{"compound": "InSiSe3", "space_group": "C2/m, no. 12", "method": "r²SCAN+rVV10 shifted to the HSE06 gap", "refractive index at 589 nm at 18° to the c axis": 3.13, "real part of the refractive index for E ∥ b at 589 nm": 3.19, "refractive index at 589 nm in a direction 16° from the a axis": 3.32}
{"compound": "Na6Sn2S7", "space_group": "C2/c, no. 15", "method": "r²SCAN shifted to the HSE06 gap", "refractive index at 589 nm at 44° to the c axis": 2.09, "real part of the refractive index for E ∥ b at 589 nm": 2.15, "refractive index at 589 nm in a direction 28° from the a axis": 2.16}
{"compound": "TaNbS4", "space_group": "Pm", "method": "r²SCAN+rVV10 shifted to the HSE06 gap", "refractive index n for 589 nm light polarised almost normal to the a–b plane": 2.50, "refractive index at 589 nm in a direction 4° from the a axis": 2.88, "real part of the refractive index for E ∥ b at 589 nm": 3.11}
{"compound": "TlCuCl2F", "space_group": "I4/mcm, no. 140", "method": "r²SCAN shifted to the HSE06 gap", "ordinary refractive index at 589 nm": 2.26, "refractive index along the c axis at 589 nm": 2.40}
{"compound": "MnSnO4", "space_group": "I41md", "method": "r²SCAN+U shifted to the HSE06 gap", "ordinary refractive index at 589 nm": 2.52, "refractive index along the c axis at 589 nm": 2.58}
{"compound": "Cs4La3ErS8", "space_group": "R-3m", "method": "r²SCAN+rVV10 shifted to the HSE06 gap", "ordinary refractive index at 589 nm": 2.28, "refractive index along the c axis at 589 nm": 2.19}
{"compound": "CsBiSiO4", "space_group": "P21/m", "method": "r²SCAN shifted to the HSE06 gap with spin–orbit coupling", "refractive index at 589 nm at 3° to the c axis": 1.82, "real part of the refractive index for E ∥ b at 589 nm": 1.85, "refractive index at 589 nm for light polarized almost perpendicular to the bc plane": 1.91}
{"compound": "Pb2O3", "space_group": "P21/c", "method": "r²SCAN shifted to the HSE06 gap", "refractive index at 589 nm in a direction 30° from the a axis": 2.69, "refractive index at 589 nm at 53° to the c axis": 2.74, "real part of the refractive index for E ∥ b at 589 nm": 2.76}